Formula  Space group  System  Method  Remark  Longest Co–neighbour distance in the first coordination sphere [Å]  Perpendicular strain ε_⊥ along the (010) normal [%]
Co2Fe3Ti  #65  -3% biaxial strain parallel to (010)  PBE  doubtful  2.862  2.315